compound	symmetry	case	functional	remark	highest-frequency Γ mode without LO–TO splitting [cm⁻¹]
wolframite-type gallium tantalate	-	-2.4% equibiaxial strain in (001)	hybrid DFT (HSE06)	without LO-TO splitting	884
LaH2Br	R-3m, no. 166	pressure: 3 GPa	DFT (LDA)	without LO-TO splitting	1178
Pt2PdBaO6	Cmmm, no. 65	-	DFT (r2SCAN)	without LO-TO splitting	675
InGa3AsBi3	Amm2, no. 38	+0.5% equibiaxial strain in (001)	MACE-MPA-0+D3(BJ) (machine-learned potential)	without LO-TO splitting	217